compound, space group, functional, result
tetragonal Mn2AlGe2, P4/nmm, r2SCAN, ρ_calc 6.12 g cm⁻³; formation energy ΔEcp relative to the most competing phases 75 meV per atom; crystal binding energy relative to isolated atoms 3.68 eV per atom; density of states at the Fermi energy 0.41 per eV per atom
GeRuO3, R-3, r2SCAN, ρ_calc 7.17 g cm⁻³; formation energy ΔEcp relative to the most competing phases 362 meV per atom; crystal binding energy relative to isolated atoms 4.83 eV per atom
Li2FeF4, Pmmm, r²SCAN+U, ρ_calc 2.26 g cm⁻³; formation energy ΔEcp relative to the most competing phases 133 meV per atom
monoclinic LiMn2O3, C2/m, r²SCAN+U, ρ_calc 4.74 g cm⁻³; formation energy ΔEcp relative to the most competing phases 22 meV per atom; density of states at the Fermi energy 0.24 per eV per atom